First-principles data

* β-silicon nitride (P6_3/m), complex formed by a H interstitial defect and a substitutional Ti impurity at the Si site, charge -1, Cs symmetry, local vibrational mode: the 2nd highest of 8: HSE06 at r²SCAN's lattice wave number within the harmonic approximation 1646 1/cm
* Al(C2H5)Br2* → AlBr2* + C2H5* on Al-terminated Al3Ti(110): harmonic transition-state theory on r²SCAN+rVV10//rev-vdW-DF2 (remark: the same calculation in rev-vdW-DF2 missed its lab check on barriers) base-10 logarithm of the forward reaction rate constant in s⁻¹ at 200 °C 8.9, base-10 logarithm of the forward reaction rate constant in s⁻¹ at 300 °C 9.5, base-10 logarithm of the forward reaction rate constant in s⁻¹ at 400 °C 9.9, log10 of the reverse rate coefficient in s⁻¹ per surface site at 300 °C, for unit coverages of the reacting species 11.7, log10 of the reactive uptake coefficient per gas-surface collision at T = 300 °C 0.0